First-principles data

monoclinic NiPd3Au2Sn8 (space group Pm, monoclinic) | PET-OMat-S (machine-learned potential) | ΔEf -0.33 eV atom⁻¹
monoclinic K2Al2S3Te (space group C2, monoclinic) | r²SCAN | ΔEf -1.33 eV atom⁻¹
C7H5BrO2 (space group P21) | r²SCAN (remark: doubtful: it includes the strain energy of another functional's geometry) | ΔEf -0.25 eV atom⁻¹
tetragonal Au2InGaS4 (space group I-42m, tetragonal) | GGA-PBEsol | ΔEf -0.33 eV atom⁻¹
hexagonal MgZrPt (space group P-62m, hexagonal) | MS0 | ΔEf -0.83 eV atom⁻¹
tetragonal HgIrLi2 (space group I4/mmm, tetragonal) | PET-OMat-S (machine-learned potential) | ΔEf -0.10 eV atom⁻¹
Ru2Ni2Cu2AlGa (space group P4mm) | PET-OMat-S (machine-learned potential) | ΔEf -0.13 eV atom⁻¹
orthorhombic CaCu4P2 (space group Cmmm, orthorhombic) | MS2 (remark: doubtful: it includes the strain energy of another functional's geometry) | ΔEf -0.36 eV atom⁻¹
tetragonal LuZn4 (space group I4/mmm, tetragonal) | BEEF-vdW | ΔEf -0.18 eV atom⁻¹
rhombohedral Al3NO7 (space group R3m, rhombohedral) | r²SCAN | ΔEf -2.21 eV atom⁻¹
trigonal Zr3TaSn2 (space group P-3m1, trigonal) | GGA-PBEsol | ΔEf -0.40 eV atom⁻¹
RuNi6Pd2 (space group Immm) | PET-OMat-S (machine-learned potential) | ΔEf 0.07 eV atom⁻¹
monoclinic Ca2Zr3O8 (space group C2/m, monoclinic) | GGA-PBEsol | ΔEf -3.41 eV atom⁻¹
CrRu5 (space group Cmmm) | r²SCAN (remark: doubtful: it includes the strain energy of another functional's geometry) | ΔEf 0.18 eV atom⁻¹
orthorhombic Mn3Al5 (space group Cmmm, orthorhombic) | AM05 (remark: doubtful: it includes the strain energy of another functional's geometry) | ΔEf -0.20 eV atom⁻¹
orthorhombic Y3TaS7 (space group Cmcm, orthorhombic) | MACE-MPA-0 (machine-learned potential) | ΔEf -1.61 eV atom⁻¹
triclinic PtNb2S6 (space group P-1, triclinic), P-1 ordering | PET-OMAD-S (machine-learned potential) (remark: doubtful: it includes the strain energy of another functional's geometry) | ΔEf -0.82 eV atom⁻¹
monoclinic KLiCdO2 (space group C2/m, monoclinic) | DFT-LDA | ΔEf -1.60 eV atom⁻¹
tetragonal LiFeSe2 (space group I-42d, tetragonal) | DFT-LDA (remark: not the ground state; doubtful: it includes the strain energy of another functional's geometry) | ΔEf -0.37 eV atom⁻¹
orthorhombic MnRu5Co6 (space group Cmmm, orthorhombic) | PET-OMat-S (machine-learned potential) | ΔEf 0.14 eV atom⁻¹
Mg3HgSe4 (space group Pmm2) | GGA-PBEsol | ΔEf -0.95 eV atom⁻¹
trigonal ZnIrBr6 (space group P3, trigonal) | DFT-LDA (remark: doubtful: it includes the strain energy of another functional's geometry) | ΔEf -0.75 eV atom⁻¹
triclinic C12H16Cl2CuN4O2 (space group P-1, triclinic) | MACE-MPA-0 (machine-learned potential) (remark: doubtful: it includes the strain energy of another functional's geometry) | ΔEf -0.27 eV atom⁻¹
monoclinic Sr2Mg2SiGa (space group P2_1/m, monoclinic) | vdW-DF-cx (remark: doubtful: it includes the strain energy of another functional's geometry) | ΔEf -0.45 eV atom⁻¹
cubic SrNiYTaO6 (space group F-43m, cubic) | HSE | ΔEf -2.79 eV atom⁻¹
tetragonal Cd4SSeTe2 (space group I-42m, tetragonal) | vdW-DF3-opt2 | ΔEf -0.48 eV atom⁻¹
tetragonal Cs4TaNb3N8 (space group P-4, tetragonal) | DFT-LDA (remark: doubtful: it includes the strain energy of another functional's geometry) | ΔEf -1.11 eV atom⁻¹
rhombohedral Fe6AlSi (space group R-3m, rhombohedral) | PET-OMat-S (machine-learned potential) | ΔEf -0.25 eV atom⁻¹
cubic SrGeCl6 (space group Fm-3m, cubic) | rev-vdW-DF2 | ΔEf -1.36 eV atom⁻¹
tetragonal AgLi2PSe4 (space group I-42m, tetragonal) | vdW-DF3-opt1 | ΔEf -0.53 eV atom⁻¹
BAl3P2As2 (space group Cmm2) | PET-OMat-S (machine-learned potential) | ΔEf -0.32 eV atom⁻¹
trigonal ZrP2O6H2 (space group P-3m1, trigonal) | r2SCAN+D3(BJ) | ΔEf -2.38 eV atom⁻¹